According to RPBE, diffusion of the interstitial H along the coincidence interface of RuAl(110) with Si-terminated 3C-SiC(111) (matched at 13:20 surface cells, rotated by 16.1°, SiC strained by 0.8% and -1.3%) (remark: the same calculation in r2SCAN missed its lab check; an idealized interface) has an energy of the defect at the boundary minus that of the same defect in bulk RuAl of -0.68 eV.

According to RPBE, vacancy-mediated diffusion of substitutional Zr paired with a vacancy on the Ru sublattice along the Σ3 (111)[1-10] symmetric tilt boundary of CsCl-type RuAl (remark: not checked against measurements; the defect's lowest form includes an antisite, and might come apart) has an energy of the defect at the boundary minus that of the same defect in bulk RuAl of -1.29 eV.

According to RPBE, diffusion of the pair of substitutional Cl and a vacancy on Ru sites along the coincidence interface of RuAl(110) with Ti-terminated TiN(111) (commensurate 13:21 interface supercell, rotated 11.3°, TiN strained 1.7%/-1.2%) (remark: the same calculation in r2SCAN missed its lab check; an idealized interface) has an energy of the defect at the boundary minus that of the same defect in bulk RuAl of -2.03 eV.

At the RPBE level, diffusion of the Ru vacancy along the coincidence interface of RuAl(110) with O-terminated α-quartz SiO2(0001) (commensurate 10:6 interface supercell, rotated 0°, SiO2 strained 1.1%/-1%) (remark: the same calculation in r2SCAN missed its lab check; an idealized interface; not relaxed in its magnetic state; the interface was relaxed in a higher electronic state) shows an energy of the defect at the boundary minus that of the same defect in bulk RuAl of -2.65 eV.